DFT results

| Crystal | Method | Remark | Result |
|---|---|---|---|
| Ta<sub>2</sub>O<sub>5</sub>(100) (B-type pentoxide type)/Ta(110) interface | r2SCAN+rVV10 | this method failed a lab check: a work of adhesion's change between two substrates | work of separation 2.47 J/m²; work of adhesion (at most twice the metal's surface energy) 2.47 J/m²; contact angle 97.9 degrees |
| face-centered cubic Pt(100)/orthorhombic CoAsS(010) | r2SCAN+rVV10 | this method failed a lab check: work of separation | work of separation 2.66 J/m² |
| cubic ZnSe(110)/orthorhombic InGaN<sub>2</sub>(100) [wurtzite (11-20)], lattice match 2 | r2SCAN+rVV10 | - | work of separation 0.801 J/m²; shortest distance across 1.91 Å; interface dipole 0.945 eV |
| orthorhombic Ag<sub>2</sub>GeO<sub>3</sub>(010)/trirutile-type Bi<sub>2</sub>MgO<sub>6</sub>(101) | r2SCAN+rVV10 | - | work of separation 1.79 J/m²; shortest distance across 1.79 Å; interface dipole -1.34 eV |
| cubic SrSe(100)/tetragonal InGaAs<sub>2</sub>(100) [zincblende (110)] | r2SCAN+rVV10 | - | work of separation 0.390 J/m²; shortest distance across 2.80 Å; interface dipole -1.11 eV |
| body-centered cubic Mo(111)/low-BaSi<sub>2</sub>O<sub>5</sub>(100) | r2SCAN+rVV10 | this method failed a lab check: work of separation | work of separation 0.884 J/m² |
| tetragonal Sn(110)/tetragonal Sr<sub>2</sub>Nb<sub>5</sub>O<sub>9</sub>(001) | r2SCAN+rVV10 | - | work of separation 1.03 J/m²; shortest distance across 3.37 Å; contact potential 2.92 eV |
| cubic SrO(100)/cubic BeSe(100) | r2SCAN+rVV10 | - | work of separation 1.74 J/m²; shortest distance across 1.53 Å; interface dipole -3.20 eV |
| cubic BaF<sub>2</sub>(111)/pyroxene-type BiGaO<sub>3</sub>(001) | r2SCAN+rVV10 | - | work of separation 0.670 J/m²; shortest distance across 1.88 Å; interface dipole -0.823 eV |
| K(110) on NbC(110) (rock salt structure) | r2SCAN+rVV10 | - | work of separation 1.26 J/m²; work of adhesion (at most twice the metal's surface energy) 0.265 J/m²; contact angle 0 degrees; spacing 2.39 Å |
| cubic ScAl<sub>3</sub>(110)/tetragonal SnO<sub>2</sub>(100) | r2SCAN+rVV10 | this method failed a lab check: work of separation | work of separation 3.00 J/m² |
| cubic YSe(100)/tetragonal Fe<sub>2</sub>B(101), lattice match 2 | r2SCAN+rVV10 | - | work of separation 2.02 J/m²; shortest distance across 2.53 Å; contact potential -1.52 eV |
| Pm-3m Ca3SnO(100) on Fm-3m BaSe(100) | r2SCAN+rVV10 | - | work of separation 0.691 J/m²; shortest distance across 2.65 Å; interface dipole 0.0479 eV |
| orthorhombic MgTi<sub>2</sub>O<sub>5</sub>(001)/cubic BaSnO<sub>3</sub>(110) | r2SCAN+rVV10 | - | work of separation 1.49 J/m²; shortest distance across 1.89 Å; interface dipole 0.555 eV |
| tetragonal MgF<sub>2</sub>(110)/cubic LiBr(110) | r2SCAN+rVV10 | - | work of separation 0.483 J/m²; shortest distance across 1.82 Å; interface dipole 0.382 eV |
| triclinic Ca<sub>2</sub>V<sub>2</sub>O<sub>7</sub>(100)/rhombohedral Al<sub>2</sub>O<sub>3</sub>(01-12) | r2SCAN+rVV10 | - | work of separation 1.68 J/m²; shortest distance across 1.81 Å; interface dipole -0.235 eV |